Relaxed structures from a DFT study of the reaction MoF6* → MoF5* + F* on Si-terminated tetragonal MoSi2(112) precovered with 7.3 F per nm²

They can include metastable forms and reference structures, such as a clean host or a free molecule. Learned potentials proposed many of the starting structures, and made any amorphous part.

A slab (F9Mo24Si60), relaxed in rev-vdW-DF2 with the first 48 atoms held:
93
Lattice="12.8556 0 0 -3.222 9.6417 0 0 0 27.5" pbc="T T F"
Si 3.178 3.18 6
Si 9.606 3.18 6
Si -0.039 6.394 6
Si 6.389 6.394 6
Si 3.172 9.608 6
Si 9.6 9.608 6
Si 5.609 2.397 6.673
Si 12.036 2.397 6.673
Si 2.392 5.611 6.673
Si 8.82 5.611 6.673
Si -0.825 8.825 6.673
Si 5.603 8.825 6.673
Mo 1.581 1.583 7.321
Mo 8.009 1.583 7.321
Mo 4.793 4.797 7.321
Mo 11.22 4.797 7.321
Mo 1.576 8.011 7.321
Mo 8.004 8.011 7.321
Si 3.982 0.769 7.968
Si 10.41 0.769 7.968
Si 0.765 3.983 7.968
Si 7.193 3.983 7.968
Si 3.977 7.197 7.968
Si 10.404 7.197 7.968
Si 3.196 3.199 8.641
Si 9.624 3.199 8.641
Si -0.02 6.413 8.641
Si 6.407 6.413 8.641
Si 3.191 9.627 8.641
Si 9.619 9.627 8.641
Mo 5.597 2.385 9.289
Mo 12.024 2.385 9.289
Mo 2.38 5.599 9.289
Mo 8.808 5.599 9.289
Mo -0.836 8.813 9.289
Mo 5.591 8.813 9.289
Si 1.57 1.571 9.937
Si 7.997 1.571 9.937
Si 4.781 4.785 9.937
Si 11.209 4.785 9.937
Si 1.564 7.999 9.937
Si 7.992 7.999 9.937
Si 4 0.787 10.609
Si 10.428 0.787 10.609
Si 0.784 4.001 10.609
Si 7.212 4.001 10.609
Si 3.995 7.215 10.609
Si 10.423 7.215 10.609
Mo 9.597 3.178 11.225
Mo -0.029 6.393 11.245
Mo 9.59 9.603 11.24
Mo 3.201 3.206 11.308
Mo 6.402 6.406 11.254
Mo 3.184 9.607 11.269
Si 5.598 8.854 11.838
Si 12.03 2.404 11.934
Si 2.395 5.592 11.857
Si 8.808 5.598 11.86
Si -0.834 8.814 11.937
Si 5.607 2.381 11.983
Si 4.835 4.827 12.572
Si 1.553 1.565 12.654
Si 8.007 1.597 12.687
Si 11.22 4.761 12.711
Si 1.553 8.03 12.691
Si 8.037 7.986 12.706
Mo 7.249 4.031 13.143
Mo 10.424 7.193 13.12
Mo 4.007 0.818 13.168
Mo 10.458 0.828 13.226
Mo 0.807 4.044 13.164
Mo 4.031 7.217 13.165
Si 12.837 0.048 13.78
Si 9.608 3.177 13.761
Si 6.41 6.295 13.836
Si -0.1 6.454 13.814
Si 3.314 9.543 13.833
Si 3.015 3.045 13.93
Si 2.198 5.931 14.276
Si 5.956 8.627 14.274
Si 9.125 5.497 14.464
Si 5.466 1.71 14.927
Si -1.552 8.444 14.993
F 6.392 3.088 15.091
F -0.231 9.467 15.082
F -0.214 3.005 15.153
Si 11.441 1.848 15.378
F 3.657 3.623 15.357
F 8.987 5.486 16.075
F 10.445 2.657 16.373
F 12.141 0.88 16.471
F 5.234 1.373 16.473
F -1.774 8.206 16.553
